DFT results

Within r2SCAN+SOC, electrons in SrMgSn [Pnma] (remark: The undoped crystal's own electrons and holes change the coefficient by 10 μV/K or more up to 10²⁰ per cm³ at 300 K, up to 10²⁰ at 600 K and up to 10²⁰ at 900 K, and the second set's often at heavier doping and lower temperature too. Those values hang on the overlap, and on giving electrons and holes the same relaxation time. r2SCAN can close a real gap. HSE06 gives these bands no gap) is found to have a Seebeck coefficient at 600 K and a carrier concentration of 1e+18 cm⁻³ of -47 μV K⁻¹, a Seebeck coefficient at 600 K and a carrier concentration of 1e+19 cm⁻³ of -62 μV K⁻¹, a Seebeck coefficient at 600 K and a carrier concentration of 1e+20 cm⁻³ of -142 μV K⁻¹ and a Seebeck coefficient at 600 K and a carrier concentration of 1e+21 cm⁻³ of -80 μV K⁻¹. Conduction-band electrons in BaSe₂S [P4̄2₁m, #113] was studied in r2SCAN+SOC, where its Seebeck coefficient at 600 K and a carrier concentration of 1e+18 cm⁻³ equals -571 μV K⁻¹, its Seebeck coefficient at 600 K and a carrier concentration of 1e+19 cm⁻³ equals -374 μV K⁻¹, its Seebeck coefficient at 600 K and a carrier concentration of 1e+20 cm⁻³ equals -190 μV K⁻¹ and its Seebeck coefficient at 600 K and a carrier concentration of 1e+21 cm⁻³ equals -87 μV K⁻¹. Conduction-band electrons in In₂O(AsO₄) [P1̄, #2] was studied in r2SCAN+SOC, where its Seebeck coefficient at 600 K and a carrier concentration of 1e+18 cm⁻³ equals -577 μV K⁻¹, its Seebeck coefficient at 600 K and a carrier concentration of 1e+19 cm⁻³ equals -379 μV K⁻¹, its Seebeck coefficient at 600 K and a carrier concentration of 1e+20 cm⁻³ equals -190 μV K⁻¹ and its Seebeck coefficient at 600 K and a carrier concentration of 1e+21 cm⁻³ equals -52 μV K⁻¹. Within r2SCAN+SOC, conduction-band electrons in Ge₂Sb₂S₅ [P3̄m1, #164] (remark: The undoped crystal's own electrons and holes change the coefficient by 10 μV/K or more up to 10²⁰ per cm³ at 300 K, up to 10²⁰ at 600 K and up to 10²¹ at 900 K, and the second set's often at heavier doping and lower temperature too. Those values hang on the overlap, and on giving electrons and holes the same relaxation time. r2SCAN can close a real gap. HSE06 gives these bands a gap of 0.07 eV) is found to have a Seebeck coefficient at 600 K and a carrier concentration of 1e+18 cm⁻³ of -46 μV K⁻¹, a Seebeck coefficient at 600 K and a carrier concentration of 1e+19 cm⁻³ of -48 μV K⁻¹, a Seebeck coefficient at 600 K and a carrier concentration of 1e+20 cm⁻³ of -64 μV K⁻¹ and a Seebeck coefficient at 600 K and a carrier concentration of 1e+21 cm⁻³ of -65 μV K⁻¹. Conduction-band electrons in In₂MoO₆ [P4₂/mnm, #136] was studied in HSE06+SOC, where its Seebeck coefficient at 600 K and a carrier concentration of 1e+18 cm⁻³ equals -549 μV K⁻¹, its Seebeck coefficient at 600 K and a carrier concentration of 1e+19 cm⁻³ equals -352 μV K⁻¹, its Seebeck coefficient at 600 K and a carrier concentration of 1e+20 cm⁻³ equals -170 μV K⁻¹ and its Seebeck coefficient at 600 K and a carrier concentration of 1e+21 cm⁻³ equals -58 μV K⁻¹. Holes in β-BaZn₂As₂ [I4/mmm, #139] was studied in HSE06+SOC, where its Seebeck coefficient at 600 K and a carrier concentration of 1e+18 cm⁻³ equals 94 μV K⁻¹, its Seebeck coefficient at 600 K and a carrier concentration of 1e+19 cm⁻³ equals 255 μV K⁻¹, its Seebeck coefficient at 600 K and a carrier concentration of 1e+20 cm⁻³ equals 121 μV K⁻¹ and its Seebeck coefficient at 600 K and a carrier concentration of 1e+21 cm⁻³ equals 84 μV K⁻¹. Holes in elpasolite Cs₂NaYBr₆ was studied in HSE06+SOC, where its Seebeck coefficient at 600 K and a carrier concentration of 1e+18 cm⁻³ equals 743 μV K⁻¹, its Seebeck coefficient at 600 K and a carrier concentration of 1e+19 cm⁻³ equals 545 μV K⁻¹, its Seebeck coefficient at 600 K and a carrier concentration of 1e+20 cm⁻³ equals 348 μV K⁻¹ and its Seebeck coefficient at 600 K and a carrier concentration of 1e+21 cm⁻³ equals 160 μV K⁻¹. Within HSE06+SOC, electrons in Ba6PtS5 [C2/m] is found to have a Seebeck coefficient at 600 K and a carrier concentration of 1e+18 cm⁻³ of -739 μV K⁻¹, a Seebeck coefficient at 600 K and a carrier concentration of 1e+19 cm⁻³ of -541 μV K⁻¹, a Seebeck coefficient at 600 K and a carrier concentration of 1e+20 cm⁻³ of -342 μV K⁻¹ and a Seebeck coefficient at 600 K and a carrier concentration of 1e+21 cm⁻³ of -139 μV K⁻¹. Electrons in GaSe2 [P1] was studied in HSE06+SOC, where its Seebeck coefficient at 600 K and a carrier concentration of 1e+18 cm⁻³ equals -573 μV K⁻¹, its Seebeck coefficient at 600 K and a carrier concentration of 1e+19 cm⁻³ equals -379 μV K⁻¹, its Seebeck coefficient at 600 K and a carrier concentration of 1e+20 cm⁻³ equals -206 μV K⁻¹ and its Seebeck coefficient at 600 K and a carrier concentration of 1e+21 cm⁻³ equals -85 μV K⁻¹. Within HSE06+SOC, holes in Rb₂Sr(SeO₄)₂ [R3̄m, #166] (remark: The holes are so heavy that they may hop rather than move in bands, which the calculation assumes) is found to have a Seebeck coefficient at 600 K and a carrier concentration of 1e+18 cm⁻³ of 878 μV K⁻¹, a Seebeck coefficient at 600 K and a carrier concentration of 1e+19 cm⁻³ of 679 μV K⁻¹, a Seebeck coefficient at 600 K and a carrier concentration of 1e+20 cm⁻³ of 481 μV K⁻¹ and a Seebeck coefficient at 600 K and a carrier concentration of 1e+21 cm⁻³ of 283 μV K⁻¹. Within HSE06+SOC, conduction-band electrons in BaSrAg₂P₂ [P3̄m1, #164] is found to have a Seebeck coefficient at 600 K and a carrier concentration of 1e+18 cm⁻³ of -660 μV K⁻¹, a Seebeck coefficient at 600 K and a carrier concentration of 1e+19 cm⁻³ of -490 μV K⁻¹, a Seebeck coefficient at 600 K and a carrier concentration of 1e+20 cm⁻³ of -292 μV K⁻¹ and a Seebeck coefficient at 600 K and a carrier concentration of 1e+21 cm⁻³ of -102 μV K⁻¹. Conduction-band electrons in TeSe₂ [R3̄m, #166] was studied in HSE06+SOC, where its Seebeck coefficient at 600 K and a carrier concentration of 1e+18 cm⁻³ equals -123 μV K⁻¹, its Seebeck coefficient at 600 K and a carrier concentration of 1e+19 cm⁻³ equals -134 μV K⁻¹ and its Seebeck coefficient at 600 K and a carrier concentration of 1e+20 cm⁻³ equals -82 μV K⁻¹. Holes in Al₃AsTe₃ [Cm, #8] was studied in r2SCAN+SOC (remark: The undoped crystal's own electrons and holes change the coefficient by 10 μV/K or more up to 10¹⁹ per cm³ at 900 K, and the second set's often at heavier doping and lower temperature too. Those values hang on the gap, and on giving electrons and holes the same relaxation time. r2SCAN usually makes a gap too narrow. HSE06 gives these bands a gap of 1.13 eV), where its Seebeck coefficient at 600 K and a carrier concentration of 1e+18 cm⁻³ equals 630 μV K⁻¹, its Seebeck coefficient at 600 K and a carrier concentration of 1e+19 cm⁻³ equals 436 μV K⁻¹, its Seebeck coefficient at 600 K and a carrier concentration of 1e+20 cm⁻³ equals 239 μV K⁻¹ and its Seebeck coefficient at 600 K and a carrier concentration of 1e+21 cm⁻³ equals 58 μV K⁻¹. Within r2SCAN+SOC, conduction-band electrons in Mg₂SnSiAs₄ [I4̄, #82] is found to have a Seebeck coefficient at 600 K and a carrier concentration of 1e+18 cm⁻³ of -539 μV K⁻¹, a Seebeck coefficient at 600 K and a carrier concentration of 1e+19 cm⁻³ of -350 μV K⁻¹, a Seebeck coefficient at 600 K and a carrier concentration of 1e+20 cm⁻³ of -195 μV K⁻¹ and a Seebeck coefficient at 600 K and a carrier concentration of 1e+21 cm⁻³ of -90 μV K⁻¹. Within HSE06+SOC, holes in ordered Mg₀.₅Hg₀.₅Te [Pmn2₁, #31] is found to have a Seebeck coefficient at 600 K and a carrier concentration of 1e+18 cm⁻³ of 567 μV K⁻¹, a Seebeck coefficient at 600 K and a carrier concentration of 1e+19 cm⁻³ of 371 μV K⁻¹, a Seebeck coefficient at 600 K and a carrier concentration of 1e+20 cm⁻³ of 191 μV K⁻¹ and a Seebeck coefficient at 600 K and a carrier concentration of 1e+21 cm⁻³ of 52 μV K⁻¹. Within r2SCAN+SOC, holes in tin dioxide [Pbcn, #60] is found to have a Seebeck coefficient at 600 K and a carrier concentration of 1e+18 cm⁻³ of 740 μV K⁻¹, a Seebeck coefficient at 600 K and a carrier concentration of 1e+19 cm⁻³ of 542 μV K⁻¹, a Seebeck coefficient at 600 K and a carrier concentration of 1e+20 cm⁻³ of 344 μV K⁻¹ and a Seebeck coefficient at 600 K and a carrier concentration of 1e+21 cm⁻³ of 153 μV K⁻¹. Conduction-band electrons in tin tungstate [Pnna, #52] was studied in r2SCAN+SOC, where its Seebeck coefficient at 600 K and a carrier concentration of 1e+18 cm⁻³ equals -687 μV K⁻¹, its Seebeck coefficient at 600 K and a carrier concentration of 1e+19 cm⁻³ equals -489 μV K⁻¹, its Seebeck coefficient at 600 K and a carrier concentration of 1e+20 cm⁻³ equals -292 μV K⁻¹ and its Seebeck coefficient at 600 K and a carrier concentration of 1e+21 cm⁻³ equals -108 μV K⁻¹. Within r2SCAN+SOC, conduction-band electrons in ordered Mg₀.₅Zn₀.₅Te [Cm, #8] is found to have a Seebeck coefficient at 600 K and a carrier concentration of 1e+18 cm⁻³ of -396 μV K⁻¹, a Seebeck coefficient at 600 K and a carrier concentration of 1e+19 cm⁻³ of -216 μV K⁻¹ and a Seebeck coefficient at 600 K and a carrier concentration of 1e+20 cm⁻³ of -113 μV K⁻¹. Conduction-band electrons in C₂H₅KN₃O₄PS [P1̄, #2] was studied in r2SCAN+SOC, where its Seebeck coefficient at 600 K and a carrier concentration of 1e+18 cm⁻³ equals -731 μV K⁻¹, its Seebeck coefficient at 600 K and a carrier concentration of 1e+19 cm⁻³ equals -532 μV K⁻¹, its Seebeck coefficient at 600 K and a carrier concentration of 1e+20 cm⁻³ equals -333 μV K⁻¹ and its Seebeck coefficient at 600 K and a carrier concentration of 1e+21 cm⁻³ equals -127 μV K⁻¹. Conduction-band electrons in lanthanum oxyhydride [P4/nmm, #129] was studied in r2SCAN+SOC, where its Seebeck coefficient at 600 K and a carrier concentration of 1e+18 cm⁻³ equals -540 μV K⁻¹, its Seebeck coefficient at 600 K and a carrier concentration of 1e+19 cm⁻³ equals -344 μV K⁻¹, its Seebeck coefficient at 600 K and a carrier concentration of 1e+20 cm⁻³ equals -165 μV K⁻¹ and its Seebeck coefficient at 600 K and a carrier concentration of 1e+21 cm⁻³ equals -81 μV K⁻¹. Conduction-band electrons in BaHgS₂ [Pmc2₁, #26] was studied in HSE06+SOC, where its Seebeck coefficient at 600 K and a carrier concentration of 1e+18 cm⁻³ equals -464 μV K⁻¹, its Seebeck coefficient at 600 K and a carrier concentration of 1e+19 cm⁻³ equals -270 μV K⁻¹ and its Seebeck coefficient at 600 K and a carrier concentration of 1e+20 cm⁻³ equals -105 μV K⁻¹. Conduction-band electrons in La₆Al₂SiS₁₄ [P3, #143] was studied in HSE06+SOC, where its Seebeck coefficient at 600 K and a carrier concentration of 1e+18 cm⁻³ equals -602 μV K⁻¹, its Seebeck coefficient at 600 K and a carrier concentration of 1e+19 cm⁻³ equals -404 μV K⁻¹, its Seebeck coefficient at 600 K and a carrier concentration of 1e+20 cm⁻³ equals -210 μV K⁻¹ and its Seebeck coefficient at 600 K and a carrier concentration of 1e+21 cm⁻³ equals -42 μV K⁻¹. Within r2SCAN+SOC, conduction-band electrons in lanthanum diphosphide [Cc, #9] (remark: The undoped crystal's own electrons and holes change the coefficient by 10 μV/K or more up to 10¹⁸ per cm³ at 900 K, and the second set's often at heavier doping and lower temperature too. Those values hang on the gap, and on giving electrons and holes the same relaxation time. r2SCAN usually makes a gap too narrow. HSE06 gives these bands a gap of 1.02 eV) is found to have a Seebeck coefficient at 600 K and a carrier concentration of 1e+18 cm⁻³ of -532 μV K⁻¹, a Seebeck coefficient at 600 K and a carrier concentration of 1e+19 cm⁻³ of -338 μV K⁻¹, a Seebeck coefficient at 600 K and a carrier concentration of 1e+20 cm⁻³ of -161 μV K⁻¹ and a Seebeck coefficient at 600 K and a carrier concentration of 1e+21 cm⁻³ of -62 μV K⁻¹. Within HSE06+SOC, electrons in Ba2P2TeO9 [P-1] is found to have a Seebeck coefficient at 600 K and a carrier concentration of 1e+18 cm⁻³ of -662 μV K⁻¹, a Seebeck coefficient at 600 K and a carrier concentration of 1e+19 cm⁻³ of -464 μV K⁻¹, a Seebeck coefficient at 600 K and a carrier concentration of 1e+20 cm⁻³ of -266 μV K⁻¹ and a Seebeck coefficient at 600 K and a carrier concentration of 1e+21 cm⁻³ of -72 μV K⁻¹. Within r2SCAN+SOC, holes in NaCl-type strontium selenide is found to have a Seebeck coefficient at 600 K and a carrier concentration of 1e+18 cm⁻³ of 600 μV K⁻¹, a Seebeck coefficient at 600 K and a carrier concentration of 1e+19 cm⁻³ of 403 μV K⁻¹, a Seebeck coefficient at 600 K and a carrier concentration of 1e+20 cm⁻³ of 214 μV K⁻¹ and a Seebeck coefficient at 600 K and a carrier concentration of 1e+21 cm⁻³ of 82 μV K⁻¹. Conduction-band electrons in α-tin monoxide [P4/nmm, #129] was studied in HSE06+SOC, where its Seebeck coefficient at 600 K and a carrier concentration of 1e+18 cm⁻³ equals -206 μV K⁻¹, its Seebeck coefficient at 600 K and a carrier concentration of 1e+19 cm⁻³ equals -251 μV K⁻¹ and its Seebeck coefficient at 600 K and a carrier concentration of 1e+20 cm⁻³ equals -117 μV K⁻¹. Conduction-band electrons in ZnHfN₂ [P3m1, #156] was studied in HSE06+SOC, where its Seebeck coefficient at 600 K and a carrier concentration of 1e+18 cm⁻³ equals -780 μV K⁻¹, its Seebeck coefficient at 600 K and a carrier concentration of 1e+19 cm⁻³ equals -582 μV K⁻¹, its Seebeck coefficient at 600 K and a carrier concentration of 1e+20 cm⁻³ equals -384 μV K⁻¹ and its Seebeck coefficient at 600 K and a carrier concentration of 1e+21 cm⁻³ equals -190 μV K⁻¹. Within HSE06+SOC, holes in AlSiSe₃ [P3̄1m, #162] is found to have a Seebeck coefficient at 600 K and a carrier concentration of 1e+18 cm⁻³ of 727 μV K⁻¹, a Seebeck coefficient at 600 K and a carrier concentration of 1e+19 cm⁻³ of 528 μV K⁻¹, a Seebeck coefficient at 600 K and a carrier concentration of 1e+20 cm⁻³ of 330 μV K⁻¹ and a Seebeck coefficient at 600 K and a carrier concentration of 1e+21 cm⁻³ of 130 μV K⁻¹. Within HSE06+SOC, electrons in gamma-GeSe [P63mc] is found to have a Seebeck coefficient at 600 K and a carrier concentration of 1e+18 cm⁻³ of -131 μV K⁻¹, a Seebeck coefficient at 600 K and a carrier concentration of 1e+19 cm⁻³ of -238 μV K⁻¹, a Seebeck coefficient at 600 K and a carrier concentration of 1e+20 cm⁻³ of -215 μV K⁻¹ and a Seebeck coefficient at 600 K and a carrier concentration of 1e+21 cm⁻³ of -83 μV K⁻¹. Holes in Ca₄P₂Te [I4̄2d, #122] was studied in r2SCAN+SOC, where its Seebeck coefficient at 600 K and a carrier concentration of 1e+18 cm⁻³ equals 555 μV K⁻¹, its Seebeck coefficient at 600 K and a carrier concentration of 1e+19 cm⁻³ equals 359 μV K⁻¹, its Seebeck coefficient at 600 K and a carrier concentration of 1e+20 cm⁻³ equals 181 μV K⁻¹ and its Seebeck coefficient at 600 K and a carrier concentration of 1e+21 cm⁻³ equals 71 μV K⁻¹. Holes in C₁₆H₈Cl₂Cu₂N₄O₂ [P1̄, #2] was studied in r2SCAN+SOC (remark: The undoped crystal's own electrons and holes change the coefficient by 10 μV/K or more up to 10¹⁹ per cm³ at 300 K, up to 10²⁰ at 600 K and up to 10²¹ at 900 K, and the second set's often at heavier doping and lower temperature too. Those values hang on the gap, and on giving electrons and holes the same relaxation time. r2SCAN usually makes a gap too narrow. HSE06 gives these bands a gap of 0.80 eV; The holes are so heavy that they may hop rather than move in bands, which the calculation assumes), where its Seebeck coefficient at 600 K and a carrier concentration of 1e+18 cm⁻³ equals 96 μV K⁻¹, its Seebeck coefficient at 600 K and a carrier concentration of 1e+19 cm⁻³ equals 107 μV K⁻¹, its Seebeck coefficient at 600 K and a carrier concentration of 1e+20 cm⁻³ equals 195 μV K⁻¹ and its Seebeck coefficient at 600 K and a carrier concentration of 1e+21 cm⁻³ equals 180 μV K⁻¹. Conduction-band electrons in sillenite-type Bi₁₂TiO₂₀ was studied in r2SCAN+SOC, where its Seebeck coefficient at 600 K and a carrier concentration of 1e+18 cm⁻³ equals -634 μV K⁻¹, its Seebeck coefficient at 600 K and a carrier concentration of 1e+19 cm⁻³ equals -436 μV K⁻¹, its Seebeck coefficient at 600 K and a carrier concentration of 1e+20 cm⁻³ equals -243 μV K⁻¹ and its Seebeck coefficient at 600 K and a carrier concentration of 1e+21 cm⁻³ equals -78 μV K⁻¹.